HfZrO4 (Pc), La on Hf's site next to interstitial H, polar orthorhombic phase, Hf and Zr in alternate (001) planes, charge -2, C1 symmetry | HSE06 at r2SCAN's lattice | bond length r(H–Zr) in the defect centre: 2.017 angstrom